Simulation summary

[PET-MAD-S 1.6 (machine-learned potential)] α-quartz SiO2: energy relative to the C2221 phase = -7.43 meV/atom